DFT results

Task: estimate the PBEsol result for a (1 1 0)-oriented TaWO₄ surface in I4₁md, No. 109 (9.8 Å film).
Answer: D(E) averaged from about 0.2 eV below to about 0.2 eV above EF 0.293 states/eV per atom

Q: What does LDA give for Na₂Au in I4/mcm, No. 140 (remark: doubtful)?
A: The D(E) averaged from about 0.2 eV below to about 0.2 eV above EF is 0.322 states/eV per atom.

Task: estimate the PBE result for antifluorite diiridium phosphide.
Answer: D(E) averaged from about 0.2 eV below to about 0.2 eV above EF 0.305 states/eV per atom and mean Fermi velocity ⟨vF⟩ 9.717 10⁵ m/s

Q: What does r2SCAN give for the (0 1 0) surface plane of NiSb₂ (nickel diantimonide) in Pnnm, No. 58 (15.9 Å film)?
A: The D(E) averaged from about 0.2 eV below to about 0.2 eV above EF is 0.461 states/eV per atom.

Task: estimate the PBE result for the (100) surface of GaAl5As6 in C2/m (6.7 Å film) (remark: doubtful).
Answer: D(E) averaged from about 0.2 eV below to about 0.2 eV above EF 0.198 states/eV per atom

Q: What does r2SCAN give for a slab model of the (101̄0) surface of PtSb (about 11 Å thick)?
A: The D(E) averaged from about 0.2 eV below to about 0.2 eV above EF is 0.429 states/eV per atom.

Q: What does PBEsol give for the (110) surface of RuRh2CoAl4 in P4mm (4.2 Å film)?
A: The D(E) averaged from about 0.2 eV below to about 0.2 eV above EF is 1.037 states/eV per atom.

Q: What does optB86b-vdW give for a (0 1 0)-oriented cubic palladium diselenide surface (9.4 Å film)?
A: The D(E) averaged from about 0.2 eV below to about 0.2 eV above EF is 0.421 states/eV per atom.